DFT results

Q: What does r2SCAN+rVV10 give for a free-standing (100) film of 6 cation layers cut from polar orthorhombic (Pca21) ZrO2 (polar axis c, 1×2 cell, bare, doped with 1 Ta for Zr and 1 N for O per 51 Å² cell, dopants in the second cation layer) (remark: not checked against measurements; the doped film is only metastable)?
A: The mean effective coordination number (ECoN) of Ta is 5.4, the avg. bond length (Ta) is 1.994 Å, the ⟨q_Bader⟩ of Ta is 2.85 e, the mean number of cations bound to N is 4, the avg. bond length (N) is 2.190 Å and the ⟨q_Bader⟩ of N is -1.63 e.